First-principles data

When the (1 0 0) surface of Sr2ZrSnO6 [P4/mbm] (11.6 Å thick) is calculated with r2SCAN, the calculated Eg is 2.96 eV.

We ran optB88-vdW on WMoC [R3m] and found that its calculated Eg is 0.00 eV.

When B1 table salt is calculated with GW (G₀W₀@PBE), the calculated Eg is 8.02 eV. Measurements on NaCl (Fm-3m) find a band gap of 8.4 eV (rocksalt, 80 K, direct, Γ15(3/2)-Γ1 interband threshold, optical absorption).

When a two-dimensional structure of Bi3SbTe6 is calculated with PBE0@PBE, the calculated Eg is 1.84 eV.

We ran WC on the (10-10) surface of Na3LiI4 [R-3m] (6.5 Å film) and found that its calculated Eg is 2.17 eV.

When aluminium chloride [C2/m] is calculated with PBE0@PBE, the calculated Eg is 7.36 eV.

When the (010) surface of Li2TaNbO6 [Amm2] (6.6 Å film) is calculated with HSE06@PBE, the calculated Eg is 5.97 eV.

We ran HSE06 on RbKSn2O3 [R-3m] and found that its calculated Eg is 1.85 eV.